With HISS, we obtain for N on O's site near the interface of amorphous Al2O3 on amorphous InGa3Zn2O8 (6.3 Å into the amorphous InGa3Zn2O8 from interface 1, at a site bonded to 1 Ga + 2 In + 1 Zn) (remark: one site in one model; shallow levels aren't counted; includes a wider rearrangement of the stack; a more oxidized form may be more stable) a thermodynamically stable charge state with E_F at the valence band maximum of amorphous InGa3Zn2O8 of 5 e and a thermodynamically stable charge state for E_F at the a-InGa3Zn2O8 CBM of -1 e.